gas-phase reaction Mg(SMe)2 → Mg(SMe) + SMe
functional: PBE0-D3(BJ)
remark: not checked against measurements
bond dissociation enthalpy at 298 K: 293.9 kJ/mol
reaction entropy at 298 K and 1 bar: 150 J/(mol K)

gas-phase reaction AsCl2(NMe2) → AsCl2 + NMe2
functional: CCSD(T)//PBE0-D3(BJ)
remark: not checked against measurements
bond dissociation enthalpy at 298 K: 256.2 kJ/mol

gas-phase reaction Al(OH) → Al + OH
functional: r2SCAN-D4//PBE0-D3(BJ)
remark: not checked against measurements
bond dissociation enthalpy at 298 K: 532.1 kJ/mol

gas-phase reaction AlBr2 → AlBr + Br
functional: ωB97M(2)//PBE0-D3(BJ)
remark: not checked against measurements
bond dissociation enthalpy at 298 K: 220.9 kJ/mol